First-principles data

r2SCAN gives Ruddlesden-Popper Sr$_{2}$CoO$_{4}$ a modulus of rigidity of 68 GPa and a Young's modulus (Y) of 174 GPa.
r²SCAN+rVV10 gives chalcopyrite AgAlS2 (I-42d) a crystal density of 3.94 g/cm^3 and a cohesive energy of 4.17 eV per atom. Measurements on it find a density of 3.94 g/cm³ (chalcopyrite).
G0W0 with the Bethe-Salpeter equation (from r²SCAN) gives Hf$_{3}$SiO$_{8}$ (I-42m, #121) a lowest direct exciton energy (G0W0+BSE) of 6.22 eV and a calculated electron–hole binding energy counted in the optical gap E$_{opt}$ of 0.94 eV.
r2SCAN predicts that the (211) surface of Th2Ni2Pd (P4/mbm) (no spin) has a surface energy σ of 1.3 J/m².